compound & space group & case & theory & remark & result \\
\hline
beta-silicon nitride & - & P$_{Si}$ defect, 1E20 defects/cm3 of charge -3, P shifted off its lattice site (interstitial-like, adjacent vacancy), no phonon scattering by carriers, direction-averaged & PBEsol (partly with r2SCAN force constants) + T-matrix and Boltzmann transport & the same calculation in r2SCAN missed its lab check on dopants that give free carriers; may not be converged in the phonon mesh; this method makes the pure crystal's conductivity far too high & lattice thermal conductivity at 300 K (with only the defect's mass change) 162 W/(m K) \\
KNbO$_{3}$ with the perovskite structure & - & (111) film at +2% biaxial strain, space group Cm, pseudocubic axes a ≤ b ≤ c & DFT (LDA) & not checked against measurements & mean polar displacement of Nb along a 0.107 Å; mean polar displacement of Nb along b 0.097 Å; mean polar displacement of Nb along c 0.098 Å \\
(101) surface of α-cristobalite SiO$_{2}$ with 4.9 Q³ silanols/nm² & - & band of the C-C stretch of CH2 bonded to two C (mixed with the bend of CH bonded to two C and Ir; rock of CH2 bonded to two C; the 3rd highest in wavenumber of 4 such; one mode per cell) at the reacting site after the step O-H* + Ir(EtCp)(cod) → O-Ir(cod)* + EtCpH (cod = 1,5-cyclooctadiene), cell covering 1.6 square nanometres & DFT-PBEsol & not checked against measurements; another conformer than in r2SCAN+rVV10; the product may have lower forms & infrared intensity (per cell, field normal to the surface) 0.8 km/mol \\
ZrC & Fm-3m & Cd migration by the vacancy mechanism, on C's site, paired with a vacancy of C & DFT-r2SCAN & not checked against measurements; activation energies built on it missed their lab check & migration barrier (in all three dimensions) 3.39 eV; top of the highest hop in which the guest moves (above the lowest guest-vacancy pair) 2.02 eV \\
TiN & Fm-3m & Hf migration by the vacancy mechanism, on Ti's site, paired with a vacancy of Ti & PBEsol on r2SCAN geometries & not checked against measurements & solute-vacancy binding energy (positive if they attract) 0.15 eV \\
clean AlN(10$\bar{1}$0) surface & - & C atom (in C12H10Co2O6; bonded to O and Co, and to N of the surface; one of 2 alike) of reacted dicobalt hexacarbonyl tert-butylacetylene (rearranged), coverage = 0.59/nm2 & r2SCAN ΔSCF on r2SCAN+rVV10 geometries & its lab check passed, but had no case like this; other products may be lower; less sure, as electrons probably drifted into a level that the hole pulls down & core-level C 1s binding energy (from the vacuum level of the adsorbate-free surface, calibrated to one measured line) 291.99 eV \\
RuF2/RuAl(110) with mixed Al/Ru termination & - & - & optB88-vdW//rev-vdW-DF2 & the same calculation in rev-vdW-DF2 missed its lab check & formation energy (against Ru(s), HF(g) and H2(g)) -0.58 eV \\
baddeleyite (zirconia) & - & Si$_{Zr}$–O$_{i}$ pair, charge -1, spin 1/2, about C1 symmetry, nucleus: Si with 4 O at 1.63 to 1.65 Å, part of the defect, 1.63 Å from the atom with the most spin & r2SCAN on HSE06 geometries & this charge is never the stable one & net spin on the atom (in its Voronoi cell) 0.011 electrons \\
surface reaction W(CH$_{3}$)$_{6}$* → W(CH$_{3}$)$_{5}$* + CH$_{3}$* over Si-terminated tetragonal WSi$_{2}$(112) pre-covered by 14.5 Si atoms per square nanometre & - & 1.24 nm² of surface per periodic cell & optB88-vdW//rev-vdW-DF2 & the same calculation in rev-vdW-DF2 missed its lab check on clean surfaces' barriers; an adsorbed state may be short-lived; the search may have missed a lower arrangement of the layer & activation barrier from the adsorbed reactant 0.71 eV \\
polar orthorhombic (Pca21) Hf$_{0.5}$Zr$_{0.5}$O$_{2}$ with Sr on 3.12% of the cation sites and compensating vacancies on 1.56% of the O sites & - & epitaxially strained to the (111) plane of the polar phase at +1% biaxial strain, in its own lowest-energy orientation, single Zr$_{16}$Hf$_{15}$SrO$_{63}$ SQS & r2SCAN+rVV10 & - & effective coordination number of O 3.3; mean bond length of O 2.142 Å \\
glassy GeSe & - & reaction Ge-Ge + H2O → Ge-OH + H-Ge of one molecule with one Ge-Ge bond, at one 2.59 Å Ge–Ge bond chosen for both a low-energy transition state and a low-energy product, with the attacked Ge bonded to 2 Se and 1 Ge and the leaving Ge bonded to 3 Se and 1 Ge at 107°, 116° and 122° to the bond & rev-vdW-DF2 on r2SCAN+rVV10 geometries & the same calculation in r2SCAN+rVV10 missed its lab check on reaction energies; a learned potential made the glass & reaction energy (from the free gas and the empty glass, negative if favourable) 0.14 eV \\
substitutional Mo on the Si site near the interface of amorphous SiO$_{2}$ on monolayer MoS$_{2}$ & - & 3.1 Å into the amorphous SiO2 from interface 2, at a site bonded to 4 O, Fermi level at the VBM of monolayer MoS2, against bcc Mo and Si & HSE06+D3(BJ) & one site in one model; includes a wider rearrangement of the stack; the defect moves or rebonds away from this site; not converged with the cell's size; a hybrid's energy for a metal is a doubtful reference; not checked against measurements & formation energy (charge -1) 7.17 eV \\